DFT results

crystal	symmetry	functional	formation energy [eV/atom]
YAuSi	P63/mmc	PBE	-0.85